| compound | symmetry | case | theory | remark | result |
|---|---|---|---|---|---|
| amorphous SiO2 surface with 4.1 OH groups per nm² | - | band of the skeletal bend at N bonded to two C and Hf (mixed with the skeletal bend at Hf bonded to N and four O; one mode per cell) at the reacting site after the step O-H* + (O)2Hf(NEtMe)2* → (O)3Hf(NEtMe)* + HNEtMe (earlier: Hf(NEtMe)4 binds at O-H and loses NEtMe as HNEtMe, then the grafted group loses NEtMe as HNEtMe to another O-H), cell area 1.5 nm² | rev-vdW-DF2 | such values missed their lab check in r2SCAN+rVV10; one small patch, and a learned potential made the glass; the product may have lower forms | harmonic wavenumber 416 cm-1 |
| Ru(0001), with a quarter layer of O in hcp hollows (2×2) | - | band of the antisymmetric Ru-O stretch of O bonded to three Ru and Ti (one mode per cell) at the reacting site after the step TiCl4 → TiCl3* + Cl*, 1.0 nm² cell | rev-vdW-DF2 | such values missed their lab check in r2SCAN+rVV10; the product may have lower forms | harmonic wavenumber 314 cm-1 |
| bare W(110) | - | band of the bend of CH bonded to two C and two W (mixed with the bend of CH bonded to two C and W; the 5th highest in wavenumber of 5 such; one mode per cell) at the reacting site after the step RuCp2 → Ru(C5H5)* + C5H5*, 1.1 nm² cell | r²SCAN+rVV10 | such values missed their lab check in r2SCAN+rVV10; the product may have lower forms | harmonic wavenumber 742 cm-1 |
| amorphous InGaZnO4 surface with 6.9 OH groups per nm² | - | band of the torsion of OH bonded to Ga (one mode per cell) at the reacting site after the step O-HfCl3* + H2O → O-HfCl2(OH)* + HCl (earlier: HfCl4 binds at O-H and loses Cl as HCl), cell area 1.2 nm² | rev-vdW-DF2 | such values missed their lab check in r2SCAN+rVV10; one small patch, and a learned potential made the glass; other bonds also changed, which the equation doesn't show; the product may have lower forms | harmonic wavenumber 448 cm-1 |
| 2×1-reconstructed (100) face of silicon with one hydrogen atom chemisorbed on every dimer atom | - | band of the bend of CH bonded to two C (mixed with the C-C stretch of CH bonded to two C; the 3rd highest in wavenumber of 7 such; 2 modes per cell) at the reacting site after the step Si-H* + CoCp2 → Si-C5H5* + CoH(C5H5), cell area 1.2 nm² | PBEsol | the product may have lower forms | harmonic wavenumber (intensity-weighted mean) 1059 cm-1 |
| hexagonal La2O3 | P-3m1 | Al on La's site next to Al on La's site, charge 0, Ci but nearly C2h symmetry, local vibrational mode: the 7th highest of 7 | r²SCAN | its lab check passed, but had no case like this; may lie within the host's longitudinal optical band | harmonic wavenumber 580 cm-1 |
| β-Si3N4(0001) with 6.0 NH2 and 6.0 NH per nm² | - | band of the wag of NH2 bonded to Si (mixed with the bend of NH bonded to two Si; one mode per cell) at the reacting site after the step Ru(chd)(CO)3 → Ru(chd)(CO)2* + CO (chd = 1,3-cyclohexadiene), 1.5 nm² cell | PBEsol | such values missed their lab check in r2SCAN+rVV10; the product may have lower forms; less sure, as it couples to atoms that were held | harmonic wavenumber 709 cm-1 |
| zinc blende GaAs | F-43m, cubic | (O_{As}–B_{Ga}) defect complex, charge -1, Cs symmetry, local vibrational mode: the 2nd highest of 4 | PBEsol at r²SCAN's lattice | - | harmonic wavenumber (64-site cell, one k-point) 546 cm-1 |
| amorphous HfO2 with a surface fluorine concentration of 6.7 at./nm² | - | band of the antisymmetric Hf-O stretch of O bonded to three Hf (mixed with the Hf-F stretch of F bonded to Hf; one mode per cell), cell area 1.2 nm² | PBEsol | such values missed their lab check in r2SCAN+rVV10; one small patch, and a learned potential made the glass | harmonic wavenumber 680 cm-1 |
| clean Mo(110) | - | band of the symmetric N-H stretch of NH2 bonded to Mo and N (one mode per cell) at the reacting site after the step N2H4 → NHNH2* + H* (N2H4 dissociates at a bond to H), cell area 1.1 nm² | PBEsol | such values missed their lab check in r2SCAN+rVV10; the product may have lower forms | harmonic wavenumber 3252 cm-1 |
| diamond (C) | - | (C_{i}–Mg_{C}) defect complex, charge -2, C1 but nearly Cs symmetry, further mode above the host's phonon bands: the 5th highest of 5 calculated, largest on a C with 4 C as neighbours | r²SCAN | the defect has a further local mode, which wasn't calculated | harmonic wavenumber 1392 cm-1 |
| zinc blende ZnS | - | (H_{i}–v_{Zn}) defect complex, charge -1, C3v symmetry, local vibrational mode: the highest of 3, mainly a stretch of S-H | r²SCAN | - | harmonic wavenumber 2500 cm-1; harmonic wavenumber (64-site cell, one k-point) 2507 cm-1; harmonic wavenumber (D in place of the defect's H) 1796 cm-1; harmonic wavenumber (³⁴S in place of ³²S at an S 1.36 Å from the defect's H) 2498 cm-1 |
| surface-hydroxylated α-Al2O3(0001) with bridge-bonded OH at an areal density of 15.3 nm⁻² | - | band of the antisymmetric Si-C stretch of CH3 bonded to Si (mixed with the Al-O stretch of OH bonded to two Al; rock of CH3 bonded to Si; 2 modes per cell) at the reacting site after the step O-H* + SiMe3(NMe2) → O-SiMe3* + HNMe2, cell area 1.4 nm² | r²SCAN+rVV10 | such values missed their lab check in r2SCAN+rVV10; the product may have lower forms | harmonic wavenumber (intensity-weighted mean) 659 cm-1 |
| wurtzite GaN | - | Na_{Ga} center, charge -2, C3v symmetry, local vibrational mode: the 3rd highest of 7, mostly of atoms other than the defect's Na, 2-fold degenerate | RPBE at r²SCAN's lattice | may lie within the host's longitudinal optical band | harmonic wavenumber 751 cm-1 |
| zinc blende SiGe | - | (v_{Si}–C_{Si}) defect complex, an ordered alloy, charge -1, Cs symmetry, local vibrational mode: the highest of 3 | r²SCAN | the ground state's spin is unsure; a nearby empty level may soften the modes too much; the cell may be too small | harmonic wavenumber 522 cm-1; harmonic wavenumber (64-site cell, one k-point) 526 cm-1; harmonic wavenumber (¹³C in place of ¹²C at the defect's C) 503 cm-1 |
| bare Rh(111) | - | band of the antisymmetric Hf-Cl stretch of Cl bonded to Hf and Rh (one mode per cell) at the reacting site after the step HfCl4 → HfCl3* + Cl*, 1.0 nm² cell | PBEsol | such values missed their lab check in r2SCAN+rVV10; the product may have lower forms | harmonic wavenumber 319 cm-1 |
| clean Au(111) | - | band of the rock of CH3 bonded to Si (the highest in wavenumber of 3 such; 3 modes per cell) at the reacting site after the step SiMe3(NMe2) → SiMe3* + NMe2*, cell area 1.2 nm² | PBEsol | such values missed their lab check in r2SCAN+rVV10; the real surface's full reconstruction is left out; the product may have lower forms | harmonic wavenumber (intensity-weighted mean) 791 cm-1 |
| diamond-cubic Ge | Fd-3m, cubic | (H_{i}–Al_{Ge}) defect complex, at the measured lattice, charge 0, Cs symmetry, local vibrational mode: the 5th highest of 5, a bend or wag of H across its bonds to Ge and Al | r²SCAN | the cell may be too small | harmonic wavenumber 336 cm-1 |
| Hf1 O4 Zr1 | Pc, monoclinic | (v_{O}–C_{O}) defect complex, polar orthorhombic phase, Hf and Zr in alternate (001) planes, charge +3, at a 3-fold site of O, C1 symmetry, local vibrational mode: the only one, mainly a stretch of O-C | PBEsol at r²SCAN's lattice | its lab check passed, but had no case like this | harmonic wavenumber 1043 cm-1 |
| 4H-SiC | - | Mg_{Si} center, 4H polytype, charge -1, nearly C3v symmetry, local vibrational mode: the 3rd highest of 4, mostly of atoms other than the defect's Mg, in a phonon gap | PBEsol at r²SCAN's lattice | its lab check passed, but had no case like this | harmonic wavenumber (96-site cell, one k-point) 692 cm-1 |
| AlN(10-10), with one OH on each top Al and one H on each top N | - | band of the O-H stretch of weakly hydrogen-bonded OH bonded to Al (4 modes per cell) at the reacting site before the step O-H* + HfCl4 → O-HfCl3* + HCl, 0.9 nm² cell | HSE06-D3(BJ) | - | harmonic wavenumber (intensity-weighted mean) 3813 cm-1 |